Compound; Case; Method; Remark; Initial-state In 1s binding-energy shift (relative to its element's mean in the defect-free film) [eV]
low-density amorphous InGaZnO₄ (5.24 g/cm³); "In atom (neighbours O at 2.04, 2.09, 2.16, 2.21, 2.38 and 2.43 Å; nearest metal Ga at 3.07 Å), quenched, defect-free, sample ID 7"; r²SCAN; "not checked against measurements; a learned potential made the glass"; -0.15